Calculations on Am2Sn2O7 (Fd-3m) with r2SCAN yield an average Bader volume of Am of 17.4 Å³, an average Bader volume of Sn of 10.1 Å³ and an average Bader volume of O of 13.2 Å³.
Calculations on CuIrAsO<sub>6</sub> (P-31c) with r2SCAN yield a saturation magnetisation μ_0M_s of 0.38 T and a spin polarisation P(E<sub>F</sub>) of -96 %.